| Formula | Symmetry | Theory | Density [g/cm³] | Energy above competing phases [meV/atom] | Cohesive energy [eV/atom] | States at Fermi level [per eV per atom] | observed |
|---|---|---|---|---|---|---|---|
| orthorhombic HfTe5 | Cmcm | r2SCAN+rVV10 | 6.72 | -13 | 3.70 | 0.04 | density 6.806 g/cm³ (298 K, pycnometry) |
| TiV2Au2C2 | R-3m | r2SCAN meta-GGA | 10.65 | 33 | 5.71 | 0.40 | - |